Calculated properties

Zn2SnO4 (P4122) with Ti on 12.5% of the Zn sites (3.1×10²¹ cm⁻³), periodic array of neutral dopants, site beside 6 O, at the undoped r2SCAN lattice, no spin-orbit coupling; LAK on r²SCAN geometries (remark: not checked against measurements; dopant states pin the Fermi level, so the carrier count is an estimate; the valence band edge is ill-defined); mean energy of the lowest Ti d resonance in the majority spin channel of the conduction band relative to the VBM 2.96 eV; onset of the lowest majority-spin Ti d-derived states in the conduction band above the VBM 2.75 eV; top of the lowest Ti d level in the majority-spin channel of the conduction band above the valence band maximum 3.13 eV; occupancy of the lowest majority-spin Ti d level in the conduction band 100 %; localisation on the Ti atom of the lowest majority-spin Ti d band in the conduction band 85 %